Calculated properties

crystal, case, method, remark, E(pre-reaction complex) − E(empty glass) − E(free molecule) [eV]
amorphous ZnSnO3, "reaction Zn-O + H2O → Zn-OH + H-O of one molecule with one Zn-O bond, at one 2.06 Å bond picked as typical, with the attacked Zn bonded to 5 O, and the leaving O to 2 Sn and 2 Zn at angles of 104°, 109° and 110° to the bond", r2SCAN on r2SCAN+rVV10 geometries, not checked against measurements; a learned potential made the glass; other bonds change too; the search is unsure in glasses with a metal; the energy may include a settling of the glass, 1.19
non-crystalline SrTiO3, "reaction Sr-O + NH3 → Sr-NH2 + H-O of one molecule with one Sr-O bond, at one 2.79 Å bond picked as typical, with the attacked Sr bonded to 8 O, and the leaving O to 3 Ti and 2 Sr at angles of 75°, 83°, 88° and 161° to the bond", r2SCAN+rVV10, not checked against measurements; a learned potential made the glass; other bonds change too; the search is unsure in glasses with a metal, 1.08
densified amorphous SiO2, "reaction Si-O + HCl → Si-Cl + H-O of one molecule with one Si-O bond, at one 1.62 Å bond picked as typical, with the attacked Si bonded to 4 O, and the leaving O to 2 Si at an angle of 139° to the bond", rev-vdW-DF2 on r2SCAN+rVV10 geometries, not checked against measurements; the glass is a bond-switching model, 0.84
non-crystalline As2Se3, "reaction As-As + H2 → As-H + H-As of one molecule with one As-As bond, at one 2.51 Å bond picked for a low transition state and as typical, with the attacked As bonded to 1 Se and 2 As, and the leaving As to 2 Se and 1 As at angles of 89° and 107° to the bond", r2SCAN on r2SCAN+rVV10 geometries, not checked against measurements; a learned potential made the glass, 0.19
non-crystalline HfSiO4, "reaction Hf-O + H2S → Hf-SH + H-O of one molecule with one Hf-O bond, one representative bond, d(Hf–O) = 2.06 Å, forming ∠Hf–O–Hf = 111° and 115°, attacked Hf bound to 6 O, leaving O to 3 Hf", rev-vdW-DF2 on r2SCAN+rVV10 geometries, not checked against measurements; a learned potential made the glass; other bonds change too; the search is unsure in glasses with a metal, 0.94
non-crystalline InGaZnO4, "reaction In-O + NH3 → In-NH2 + H-O of one molecule with one In-O bond, at one 2.27 Å bond picked for a low product, with the attacked In bonded to 5 O, and the leaving O to 1 Ga, 2 Zn and 1 In at angles of 90°, 95° and 118° to the bond", r2SCAN on r2SCAN+rVV10 geometries, not checked against measurements; a learned potential made the glass; other bonds change too; the search is unsure in glasses with a metal; includes a lasting rearrangement of the glass, 0.08
non-crystalline Si4O5N2, "reaction Si-N + HBr → Si-Br + H-N of one molecule with one Si-N bond, for one 1.75 Å bond chosen to give a low-energy product, with 2 O plus 2 N around the Si under attack and 3 Si around the leaving N, at 88° and 137° to the bond", r2SCAN+rVV10, not checked against measurements; a learned potential made the glass, -0.29
CH2-bridged OSG (SiCOH) with CH2 at 25% of the bridging sites (modeled as Si32C16O48H32), "reaction Si-O + CH3OH → Si-OCH3 + H-O of one molecule with one Si-O bond, local geometry of one site selected for a low transition state: Si–O 1.63 Å, Si–O–Si 134°, 4 O nearest neighbours at the attacked Si, 2 Si at the leaving O", PBE0-D3(BJ) on r2SCAN+rVV10 geometries, not checked against measurements; the glass is a bond-switching model, -0.49
amorphous Nb2O5, "reaction Nb-O + H2 → Nb-H + H-O of one molecule with one Nb-O bond, at one 1.86 Å bond picked as typical, with the attacked Nb bonded to 6 O, and the leaving O to 2 Nb at an angle of 145° to the bond", PBE0-D3(BJ) on r2SCAN+rVV10 geometries, not checked against measurements; a learned potential made the glass; the search is unsure in glasses with a metal, 0.05
borosilicate glass with four B to 15 Si (modelled as Si30B8O72), "reaction Si-O + H2 → Si-H + H-O of one molecule with one Si-O bond, at one 1.62 Å bond picked for a low transition state, with the attacked Si bonded to 4 O, and the leaving O to 1 B and 1 Si at an angle of 136° to the bond", r2SCAN on r2SCAN+rVV10 geometries, not checked against measurements; the glass is a bond-switching model, -0.04
Si36O75H6 model of amorphous SiO2 with a 1:6 OH-to-Si ratio, "reaction Si-OH + CH3OH → Si-OCH3 + H2O of one molecule with one Si-OH bond, attack at Si with 4 O nearest neighbors, breaking a typical 1.61 Å bond to O, which has 1 H and 1 Si as neighbors and a bond angle of 122°", rev-vdW-DF2 on r2SCAN+rVV10 geometries, not checked against measurements; the glass is a bond-switching model, 0.02
amorphous hydrogenated silicon with 10 at.% hydrogen content (simulated as H12Si108), "reaction Si-H + HBr → Si-Br + H2 of one molecule with one Si-H bond, one 1.5 Å bond picked to give a low product, attacked Si with 1 H + 3 Si and leaving H with 1 Si", r2SCAN+rVV10, not checked against measurements; a learned potential made the glass; some cells of the glass have a lower form, 0.28
fluorosilicate glass (SiOF) with 7 atomic percent fluorine (model composition Si36F8O68), "reaction Si-O + H2S → Si-SH + H-O of one molecule with one Si-O bond, one site chosen for a low TS energy: bond length 1.62 Å, Si under attack bound to 1 F and 3 O, departing O bound to 2 Si, ∠Si–O–Si = 122°", r2SCAN on r2SCAN+rVV10 geometries, not checked against measurements; the glass is a bond-switching model, 0.28
non-crystalline SiCN hydrogenated to 21 at.% H (cell formula Si46N32C26H28), "reaction Si-C + HCl → Si-Cl + H-C of one molecule with one Si-C bond, one 1.94 Å bond chosen for a low-energy saddle point, first shell 2 N + 2 C around the attacked Si and 4 Si around the leaving C, whose remaining bonds make angles of 85°, 91° and 134° with that bond", r2SCAN on r2SCAN+rVV10 geometries, not checked against measurements; the glass is a bond-switching model; this glass's gap and easiest reactions may be those of defects, -0.29
non-crystalline Ta3N5, "reaction Ta-N + CH3OH → Ta-OCH3 + H-N of one molecule with one Ta-N bond, one Ta–N bond (2.11 Å, chosen for a low saddle-point energy), Ta under attack 6-fold coordinated by N, leaving N 4-fold by Ta at 95°, 119° and 148° to the bond", rev-vdW-DF2 on r2SCAN+rVV10 geometries, not checked against measurements; a learned potential made the glass; other bonds change too; the search is unsure in glasses with a metal, 0.74
organosilicate glass (SiCOH) with one methyl group to each Si (modelled as Si22C22O33H66), "reaction Si-CH3 + HBr → Si-Br + CH4 of one molecule with one Si-CH3 bond, at one 1.84 Å bond picked as typical, with the attacked Si bonded to O at 1.62, O at 1.63, O at 1.63 and C at 1.84 Å, and the leaving C to 3 H and 1 Si at angles of 111°, 111° and 111° to the bond", PBE0-D3(BJ) on r2SCAN+rVV10 geometries, not checked against measurements; the glass is a bond-switching model, -0.10
amorphous hydrogenated silicon carbide (a-SiC:H) containing 42 at.% hydrogen (Si40C44H60 model), "reaction Si-CH3 + CH3OH → Si-OCH3 + CH4 of one molecule with one Si-CH3 bond, single bond site chosen for a low-lying transition state (Si–C, 1.87 Å), Si attacked with 1 H and 3 C bonded, C leaving with 3 H and 1 Si bonded at 107°, 112° and 114° to the bond", rev-vdW-DF2 on r2SCAN+rVV10 geometries, not checked against measurements; the glass is a bond-switching model, 0.00